Calculated properties

Crystal & Symmetry & Case & Method & Remark & Ionization potential [eV] & observed \\
\hline
CsGeBr$_2$Cl(010) & Cm & slab thickness = 12.0 Å & rSCAN & - & 6.06 & - \\
rock-salt calcium telluride(110) & - & slab thickness = 6.7 Å & PBEsol & - & 3.95 & - \\
cesium chromium trichloride(100) & C2/m & slab thickness = 6.2 Å & PBEsol & not the ground state & 3.07 & - \\
ordered BiBr$_{1.5}$Cl$_{1.5}$ & - & 2D form & HSE06@PBE & doubtful & 8.06 & - \\
B1 magnesium selenide(001) & - & slab thickness = 13.6 Å & rSCAN & - & 5.60 & - \\
BiSbSeTe$_2$ & - & neutral vacant Te site (VTe) (site 3 of 4) in a sheet, 20 atoms per supercell & PBEsol & doubtful & 4.77 & - \\
hexagonal gallium nitride(11$\bar{2}$0) & - & slab thickness = 14.3 Å & WC & - & 5.86 & GaN (P63mc): ionisation energy 7.5 eV (p-type; sum of electron affinity and band gap) \\
ordered In$_{0.5}$Ga$_{0.5}$Se & P$\bar{3}$m1 & 2D form, 2-layer & HSE03 & - & 5.84 & - \\
HfZrP2Cl2 & - & sheet & r2SCAN & - & 6.07 & - \\
wurtzite indium phosphide(10$\bar{1}$0) & - & slab thickness = 10.9 Å & HSE06@PBE & - & 5.55 & InP (phase not stated): ionisation energy 5.69 eV (photothreshold) \\
potassium tetrafluoroaluminate(100) & I$\bar{4}$m2 & slab thickness = 7.3 Å & PBE & - & 9.06 & - \\
HfY$_2$GeO$_7$(010) & Cm & slab thickness = 4.6 Å & TPSS & - & 4.90 & - \\